Computed values

non-crystalline In–Ga–Zn oxide with [In]:[Ga]:[Zn] = 1:4:1, Ga atom (bonded to 4 O; 3.45 Å from the defect) at interstitial H (charge -1; as a hydroxyl; nearest metals Zn at 2.7 Å, In at 2.7 Å, In at 3.1 Å, Zn at 3.2 Å and Ga at 3.3 Å) by LAK on r2SCAN geometries (remark: such values missed their lab check; a learned potential made the glass; metals trap two of the electrons, and in HSE06 such forms are almost never as stable as charge +1) -> quadrupole interaction constant C_Q of the ⁷¹Ga nucleus -13.8 MHz
Ga$_{2}$O$_{3}$ with an amorphous structure, Ga atom (bonded to 5 O at 1.88 to 1.97 Å), melt-quench model no. 7, without defects by HSE06 on r2SCAN geometries (remark: such values missed their lab check; a learned potential made the glass) -> quadrupole interaction constant C_Q of the ⁷¹Ga nucleus 13.8 MHz
amorphous oxide of In and Ga in the atomic ratio 1:5, Ga atom (bonded to 5 O; 3.46 Å from the defect) at an O vacancy holding one H (charge -1; as H on metal; the missing O was bonded to 1 In and 2 Ga; nearest metals Ga at 1.6 Å, Ga at 2.0 Å, In at 2.2 Å, Ga at 3.3 Å and Ga at 3.3 Å) by HSE06 on r2SCAN geometries (remark: such values missed their lab check; a learned potential made the glass; metals trap two of the electrons, and in HSE06 such forms are almost never as stable as charge +1) -> quadrupole interaction constant C_Q of the ⁷¹Ga nucleus -13.2 MHz
non-crystalline In–Ga–Zn oxide with [In]:[Ga]:[Zn] = 2:1:1, Ga atom (neighbours O at 1.91, 1.93, 1.95 and 2.05 Å; H at 1.59 Å; nearest metal Ga at 3.00 Å; 1.59 Å from the defect) at an O vacancy holding one H (charge -1; as H on metal; the missing O was bonded to 1 In, 1 Ga and 1 Zn; nearest metals Zn at 1.5 Å, Ga at 1.8 Å, In at 2.0 Å, Ga at 2.7 Å and Zn at 3.5 Å) by DFT (r2SCAN) (remark: such values missed their lab check; a learned potential made the glass; the structure isn't a minimum in HSE06; it may ionize in a larger cell; metals trap two of the electrons, and in HSE06 such forms are almost never as stable as charge +1; the sign means little, as η is near 1) -> quadrupole interaction constant C_Q of the ⁷¹Ga nucleus -15.8 MHz, electric-field-gradient (EFG) asymmetry η 0.92
amorphous InGaZnO4 of low density (5.24 g/cm³), Ga atom (bonded to 4 O; 2.79 Å from the defect) at an O vacancy with one H 2.5 Å away (charge -1; as H on metal; the missing O was bonded to 2 In and 2 Zn; the metals nearest to the vacant site are In at 1.7 Å, Zn at 1.8 Å, In at 2.1 Å, Zn at 2.3 Å and Ga at 3.4 Å) by LAK on r2SCAN geometries (remark: such values missed their lab check; a learned potential made the glass; it may ionize in a larger cell; metals trap two of the electrons, and in HSE06 such forms are almost never as stable as charge +1) -> quadrupole interaction constant C_Q of the ⁷¹Ga nucleus 15.3 MHz
non-crystalline In–Ga–Zn oxide with [In]:[Ga]:[Zn] = 2:3:1, Ga atom (bonded to 4 O; 3.10 Å from the defect) at interstitial H (charge +1; as a hydroxyl; nearest metals In at 2.5 Å, In at 2.6 Å, In at 2.8 Å, In at 2.9 Å and Ga at 3.1 Å) by DFT (r2SCAN) (remark: such values missed their lab check; a learned potential made the glass) -> quadrupole interaction constant C_Q of the ⁷¹Ga nucleus 15.7 MHz, electric-field-gradient (EFG) asymmetry η 0.32
amorphous oxide of In and Ga in the atomic ratio 1:2, Ga atom (bonded to 6 O; to 5 O without the defect; 2.91 Å from the defect) at interstitial H (charge -1; as a hydroxyl; nearest metals In at 2.5 Å, In at 2.5 Å, In at 2.5 Å, Ga at 2.9 Å and Ga at 3.1 Å) by DFT (r2SCAN) (remark: such values missed their lab check; a learned potential made the glass; metals trap two of the electrons, and in HSE06 such forms are almost never as stable as charge +1; includes a lasting rearrangement of the glass; the sign means little, as η is near 1) -> quadrupole interaction constant C_Q of the ⁷¹Ga nucleus -12.4 MHz, electric-field-gradient (EFG) asymmetry η 0.90
amorphous oxide of In and Ga in the atomic ratio 1:1, Ga atom (bonded to 4 O; 3.46 Å from the defect) at an O vacancy holding one H (charge -1; as H on metal; the missing O was bonded to 1 In and 2 Ga; nearest metals Ga at 1.7 Å, In at 2.0 Å, Ga at 3.0 Å, Ga at 3.5 Å and Ga at 3.5 Å) by HSE06 on r2SCAN geometries (remark: such values missed their lab check; a learned potential made the glass; it may ionize in a larger cell; metals trap two of the electrons, and in HSE06 such forms are almost never as stable as charge +1; includes a lasting rearrangement of the glass) -> quadrupole interaction constant C_Q of the ⁷¹Ga nucleus -22.3 MHz
amorphous In-Ga-Zn oxide (In:Ga:Zn = 1:2:1), Ga atom (bonded to 4 O; 2.69 Å from the defect) at an O vacancy (charge +2; the missing O was bonded to 2 Ga and 1 Zn; nearest metals Ga at 2.5 Å, Zn at 2.7 Å, Ga at 2.7 Å, Ga at 2.9 Å and Ga at 3.1 Å) by LAK on r2SCAN geometries (remark: such values missed their lab check; a learned potential made the glass) -> quadrupole interaction constant C_Q of the ⁷¹Ga nucleus 27.8 MHz
amorphous oxide of Ga and Zn in the atomic ratio 1:1, Ga atom (with a share of the trapped electrons; neighbours O at 1.91, 1.92 and 2.05 Å; nearest metal Zn at 2.42 Å; 4.29 Å from the defect) at interstitial H (charge -1; as a hydroxyl; nearest metals Zn at 2.4 Å, Zn at 2.5 Å, Ga at 2.6 Å, Ga at 2.7 Å and Zn at 2.7 Å) by LAK on r2SCAN geometries (remark: such values missed their lab check; a learned potential made the glass; metals trap two of the electrons; includes a lasting rearrangement of the glass) -> quadrupole interaction constant C_Q of the ⁷¹Ga nucleus -26.1 MHz, electric-field-gradient (EFG) asymmetry η 0.63
amorphous oxide of Ga and Zn in the atomic ratio 5:1, Ga atom (bonded to 4 O at 1.80 to 1.85 Å), melt-quench model no. 7, without defects by DFT (r2SCAN) (remark: such values missed their lab check; a learned potential made the glass) -> quadrupole interaction constant C_Q of the ⁷¹Ga nucleus 13.1 MHz, electric-field-gradient (EFG) asymmetry η 0.38
non-crystalline In–Ga–Zn oxide with [In]:[Ga]:[Zn] = 1:3:6, Ga atom (bonded to 4 O at 1.85 to 1.91 Å), melt-quench model no. 5, without defects by HSE06 on r2SCAN geometries (remark: such values missed their lab check; a learned potential made the glass) -> quadrupole interaction constant C_Q of the ⁷¹Ga nucleus 15.0 MHz
amorphous oxide of Ga and Zn in the atomic ratio 1:2, Ga atom (bonded to 4 O; 3.25 Å from the defect) at an O vacancy holding one H (charge +1; as H on metal; the missing O was bonded to 2 Ga and 1 Zn; nearest metals Zn at 1.9 Å, Ga at 2.0 Å, Ga at 2.4 Å, Zn at 3.2 Å and Ga at 3.3 Å) by HSE06 on r2SCAN geometries (remark: such values missed their lab check; a learned potential made the glass) -> quadrupole interaction constant C_Q of the ⁷¹Ga nucleus -5.7 MHz
non-crystalline In–Ga–Zn oxide with [In]:[Ga]:[Zn] = 3:1:2, Ga atom (bonded to 5 O; to 4 O without the defect; 3.99 Å from the defect) at an O vacancy holding one H (charge -1; as H on metal; the missing O was bonded to 1 In and 3 Zn; nearest metals Zn at 1.7 Å, Zn at 1.9 Å, In at 2.0 Å, Zn at 2.1 Å and Zn at 3.3 Å) by DFT (r2SCAN) (remark: such values missed their lab check; a learned potential made the glass; it may ionize in a larger cell; metals trap two of the electrons, and in HSE06 such forms are almost never as stable as charge +1) -> quadrupole interaction constant C_Q of the ⁷¹Ga nucleus 21.8 MHz, electric-field-gradient (EFG) asymmetry η 0.44
amorphous oxide of Ga and Zn in the atomic ratio 1:5, Ga atom (bonded to 4 O; 3.08 Å from the defect) at an O vacancy (charge +2; the missing O was bonded to 1 Ga and 3 Zn; nearest metals Zn at 2.2 Å, Zn at 2.4 Å, Zn at 2.8 Å, Ga at 2.9 Å and Ga at 3.1 Å) by LAK on r2SCAN geometries (remark: such values missed their lab check; a learned potential made the glass; includes a lasting rearrangement of the glass) -> quadrupole interaction constant C_Q of the ⁷¹Ga nucleus 22.4 MHz
amorphous oxide of In and Ga in the atomic ratio 3:1, Ga atom (bonded to 4 O at 1.82 to 1.94 Å), melt-quench model no. 8, without defects by HSE06 on r2SCAN geometries (remark: such values missed their lab check; a learned potential made the glass) -> quadrupole interaction constant C_Q of the ⁷¹Ga nucleus 18.4 MHz